Simulation summary

Within r2SCAN, Pb on Zr's site in monoclinic ZrO2 in P21/c (charge 0) (remark: such values missed their lab check) is found to have an initial-state O 1s binding-energy shift from the perfect crystal (one atom 2.1 Å from the defect's centre, the lower in value of 2 sorts there) of 0.16 eV, an initial-state O 1s binding-energy shift from the perfect crystal (one atom 2.1 Å from the defect's centre, the higher in value of 2 sorts there) of 0.25 eV, an initial-state O 1s binding-energy shift from the perfect crystal (mean over 2 atoms 2.2 Å from the defect's centre, the lower in value of 2 sorts there) of 0.07 eV, an initial-state O 1s binding-energy shift from the perfect crystal (one atom 2.2 Å from the defect's centre, the higher in value of 2 sorts there) of 0.31 eV, an initial-state O 1s binding-energy shift from the perfect crystal (one atom 2.3 Å from the defect's centre) of 0.13 eV and an initial-state O 1s binding-energy shift from the perfect crystal (one atom 2.4 Å from the defect's centre) of -0.08 eV. Within r2SCAN, nickel incorporated on the tin sublattice in rutile SnO2 in P42/mnm (in the q = 0 charge state) (remark: such values missed their lab check) is found to have an initial-state O 1s binding-energy shift from the perfect crystal (mean over 6 atoms 1.9 Å from the defect's centre) of 0.21 eV, an initial-state O 1s binding-energy shift from the perfect crystal (mean over 4 atoms 3.6 Å from the defect's centre) of -0.06 eV and an initial-state O 1s binding-energy shift from the perfect crystal (mean over 2 atoms 4.6 Å from the defect's centre) of 0.09 eV. The lithium-tin pair (Li_Zn–Sn_In) in InGaZnO4 in P2/m (ordered Ga/Zn rows, defect charge 0, site: In, nearest neighbors: 6 × O at 2.17–2.23 Å) was studied in r2SCAN (remark: such values missed their lab check), where its initial-state O 1s binding-energy shift from the perfect crystal (one atom 1.0 Å from the defect's centre) equals -0.03 eV, its initial-state O 1s binding-energy shift from the perfect crystal (one atom 2.1 Å from the defect's centre) equals -0.56 eV, its initial-state O 1s binding-energy shift from the perfect crystal (one atom 2.5 Å from the defect's centre, the lower in value of 2 sorts there) equals 0.33 eV, its initial-state O 1s binding-energy shift from the perfect crystal (one atom 2.5 Å from the defect's centre, the higher in value of 2 sorts there) equals 0.40 eV, its initial-state O 1s binding-energy shift from the perfect crystal (one atom 3.0 Å from the defect's centre) equals 0.35 eV and its initial-state O 1s binding-energy shift from the perfect crystal (mean over 2 atoms 3.1 Å from the defect's centre, the lower in value of 2 sorts there) equals -0.56 eV. Within r2SCAN, Al on Si's site next to C on O's site in α-quartz SiO2 in P3221 (charge +1) (remark: such values missed their lab check) is found to have an initial-state O 1s binding-energy shift from the perfect crystal (one atom 1.6 Å from the defect's centre) of 3.38 eV, an initial-state O 1s binding-energy shift from the perfect crystal (one atom 1.9 Å from the defect's centre) of -0.02 eV, an initial-state O 1s binding-energy shift from the perfect crystal (one atom 2.1 Å from the defect's centre) of -0.17 eV, an initial-state Si 2p binding-energy shift from the perfect crystal (one atom 2.7 Å from the defect's centre) of 0.92 eV, an initial-state O 1s binding-energy shift from the perfect crystal (one atom 2.9 Å from the defect's centre) of 2.56 eV and an initial-state O 1s binding-energy shift from the perfect crystal (one atom 3.2 Å from the defect's centre) of 1.18 eV. Copper incorporated on the aluminum sublattice in alpha-Al2O3 (in the q = -2 charge state) was studied in r2SCAN (remark: such values missed their lab check), where its initial-state O 1s binding-energy shift from the perfect crystal (mean over 3 atoms 1.9 Å from the defect's centre) equals -1.36 eV, its initial-state O 1s binding-energy shift from the perfect crystal (mean over 3 atoms 2.5 Å from the defect's centre) equals -1.75 eV, its initial-state O 1s binding-energy shift from the perfect crystal (mean over 3 atoms 3.0 Å from the defect's centre) equals -0.63 eV and its initial-state O 1s binding-energy shift from the perfect crystal (one atom 4.2 Å from the defect's centre) equals -0.98 eV. The fluorine-sodium pair (F_O–Na_Zn) in wurtzite ZnO (in the q = 0 charge state) was studied in r2SCAN (remark: such values missed their lab check), where its initial-state O 1s binding-energy shift from the perfect crystal (one atom 2.7 Å from the defect's centre) equals -0.79 eV, its initial-state O 1s binding-energy shift from the perfect crystal (mean over 2 atoms 2.8 Å from the defect's centre) equals -0.87 eV, its initial-state O 1s binding-energy shift from the perfect crystal (one atom 3.0 Å from the defect's centre) equals 0.17 eV, its initial-state O 1s binding-energy shift from the perfect crystal (mean over 2 atoms 3.3 Å from the defect's centre) equals 0.18 eV, its initial-state O 1s binding-energy shift from the perfect crystal (mean over 2 atoms 3.7 Å from the defect's centre) equals 0.20 eV and its initial-state O 1s binding-energy shift from the perfect crystal (mean over 2 atoms 4.0 Å from the defect's centre) equals 0.17 eV. Al on Hf's site next to a vacancy of O in monoclinic HfO2 in P21/c (charge +1, on the O site with 3 Hf at 2.04 to 2.14 Å) was studied in r2SCAN (remark: such values missed their lab check), where its initial-state O 1s binding-energy shift from the perfect crystal (one atom 3.3 Å from the defect's centre, the lower in value of 2 sorts there) equals 0.23 eV, its initial-state O 1s binding-energy shift from the perfect crystal (one atom 3.3 Å from the defect's centre, the higher in value of 2 sorts there) equals 0.36 eV, its initial-state O 1s binding-energy shift from the perfect crystal (one atom 3.6 Å from the defect's centre, the 3rd highest in value of 3 sorts there) equals 0.15 eV, its initial-state O 1s binding-energy shift from the perfect crystal (one atom 3.6 Å from the defect's centre, the 2nd highest in value of 3 sorts there) equals 0.36 eV, its initial-state O 1s binding-energy shift from the perfect crystal (one atom 3.6 Å from the defect's centre, the highest in value of 3 sorts there) equals 0.51 eV and its initial-state O 1s binding-energy shift from the perfect crystal (one atom 3.7 Å from the defect's centre) equals 0.29 eV. Within r2SCAN, arsenic incorporated on the indium sublattice in c-In2O3 (charge state +2, at the In site with 6 O neighbors at 2.18 Å) (remark: such values missed their lab check) is found to have an initial-state O 1s binding-energy shift from the perfect crystal (mean over 6 atoms 1.9 Å from the defect's centre) of 1.27 eV. C on O's site in hexagonal La2O3 in P-3m1 (charge -2, on the O site with 6 La at 2.73 Å) was studied in r2SCAN (remark: such values missed their lab check), where its initial-state O 1s binding-energy shift from the perfect crystal (mean over 6 atoms 3.2 Å from the defect's centre) equals -0.29 eV and its initial-state O 1s binding-energy shift from the perfect crystal (mean over 3 atoms 4.0 Å from the defect's centre) equals -0.21 eV. Within r2SCAN, the vacancy-vacancy pair (V_Hf–V_O) in ordered Hf0.5Zr0.5O2 in Pc (ferroelectric orthorhombic phase with alternating (001) planes of Hf and Zr, q = -2, at the O site neighboring 2 Hf at 2.04–2.13 Å and 1 Zr at 2.17 Å) (remark: such values missed their lab check) is found to have an initial-state O 1s binding-energy shift from the perfect crystal (one atom 3.1 Å from the defect's centre, the lower in value of 2 sorts there) of -1.02 eV, an initial-state O 1s binding-energy shift from the perfect crystal (one atom 3.1 Å from the defect's centre, the higher in value of 2 sorts there) of -0.26 eV, an initial-state O 1s binding-energy shift from the perfect crystal (one atom 3.2 Å from the defect's centre) of 0.15 eV, an initial-state O 1s binding-energy shift from the perfect crystal (one atom 3.4 Å from the defect's centre, the 3rd highest in value of 3 sorts there) of -0.91 eV, an initial-state O 1s binding-energy shift from the perfect crystal (one atom 3.4 Å from the defect's centre, the 2nd highest in value of 3 sorts there) of -0.27 eV and an initial-state O 1s binding-energy shift from the perfect crystal (one atom 3.4 Å from the defect's centre, the highest in value of 3 sorts there) of -0.17 eV. F on O's site next to a vacancy of O in HfSiO4 in I41/amd (charge +1) was studied in r2SCAN (remark: such values missed their lab check), where its initial-state O 1s binding-energy shift from the perfect crystal (one atom 2.1 Å from the defect's centre) equals 0.34 eV, its initial-state O 1s binding-energy shift from the perfect crystal (one atom 2.2 Å from the defect's centre) equals 0.34 eV, its initial-state O 1s binding-energy shift from the perfect crystal (one atom 2.7 Å from the defect's centre) equals 0.41 eV, its initial-state O 1s binding-energy shift from the perfect crystal (one atom 2.8 Å from the defect's centre) equals 0.34 eV, its initial-state O 1s binding-energy shift from the perfect crystal (one atom 2.9 Å from the defect's centre) equals 0.33 eV and its initial-state O 1s binding-energy shift from the perfect crystal (one atom 3.2 Å from the defect's centre) equals 0.38 eV. A vacancy on the oxygen sublattice in beta-Ga2O3 in C2/m (q = +2, sites: Ga (4 O at 1.84–1.87 Å) and O (4 Ga at 1.87–2.08 Å)) was studied in r2SCAN (remark: such values missed their lab check), where its initial-state O 1s binding-energy shift from the perfect crystal (mean over 2 atoms 1.9 Å from the defect's centre) equals 0.64 eV, its initial-state O 1s binding-energy shift from the perfect crystal (one atom 2.1 Å from the defect's centre) equals 0.70 eV, its initial-state O 1s binding-energy shift from the perfect crystal (mean over 2 atoms 3.2 Å from the defect's centre, the lower in value of 2 sorts there) equals 0.81 eV, its initial-state O 1s binding-energy shift from the perfect crystal (one atom 3.2 Å from the defect's centre, the higher in value of 2 sorts there) equals 1.31 eV, its initial-state O 1s binding-energy shift from the perfect crystal (mean over 2 atoms 3.8 Å from the defect's centre) equals 0.70 eV and its initial-state O 1s binding-energy shift from the perfect crystal (mean over 3 atoms 3.9 Å from the defect's centre) equals 1.04 eV. B on Si's site in Si2N2O in Cmc21 (charge -1) was studied in r2SCAN (remark: such values missed their lab check), where its initial-state O 1s binding-energy shift from the perfect crystal (one atom 1.5 Å from the defect's centre) equals -1.42 eV, its initial-state N 1s binding-energy shift from the perfect crystal (mean over 3 atoms 1.6 Å from the defect's centre) equals -1.19 eV, its initial-state N 1s binding-energy shift from the perfect crystal (one atom 3.2 Å from the defect's centre) equals -0.79 eV, its initial-state N 1s binding-energy shift from the perfect crystal (one atom 3.3 Å from the defect's centre) equals -0.78 eV, its initial-state O 1s binding-energy shift from the perfect crystal (one atom 3.4 Å from the defect's centre) equals -0.70 eV and its initial-state N 1s binding-energy shift from the perfect crystal (one atom 3.4 Å from the defect's centre) equals -0.75 eV. Within r2SCAN, the vacancy-hydrogen pair (V_Sc–H_i) in cubic Sc2O3 (q = -2, 6-fold coordinated Sc site, host Sc–O bond lengths 2.08–2.16 Å) (remark: such values missed their lab check) is found to have an initial-state O 1s binding-energy shift from the perfect crystal (one atom 1.5 Å from the defect's centre) of 0.37 eV, an initial-state O 1s binding-energy shift from the perfect crystal (one atom 1.9 Å from the defect's centre) of -0.95 eV, an initial-state O 1s binding-energy shift from the perfect crystal (one atom 2.6 Å from the defect's centre, the lower in value of 2 sorts there) of -1.14 eV, an initial-state O 1s binding-energy shift from the perfect crystal (one atom 2.6 Å from the defect's centre, the higher in value of 2 sorts there) of -0.99 eV, an initial-state O 1s binding-energy shift from the perfect crystal (one atom 2.7 Å from the defect's centre) of -1.15 eV and an initial-state O 1s binding-energy shift from the perfect crystal (one atom 2.9 Å from the defect's centre) of -1.09 eV.